Task: estimate the DFT (PBE) result for Li2TaNbO6 [#146] (-1.5% (0001) biaxial strain).
Answer: unit-cell parameter a 5.171 Å, c 14.52 Å, density 5.685 g/cm³, mean NN distance 1.946 Å, shortest Li–neighbor distance in the first coordination shell 2.103 Å and longest center-to-vertex distance in the Li coordination polyhedron 2.310 Å

Q: What does DFT (PBEsol) give for BAlN2 [#115] (remark: doubtful)?
A: The hole effective mass (harmonic mean over directions) is 0.714 m0.

Q: What does DFT-LDA give for WSeO6 [Fm-3m]?
A: The cell volume per atom is 12.4 A^3/atom.

Q: What does PBE+D3(BJ) give for AuAsPF [#156]?
A: The density of states within about 0.2 eV of the Fermi energy is 0.596 states/eV per atom and the mean Fermi speed is 3.818 10⁵ m/s.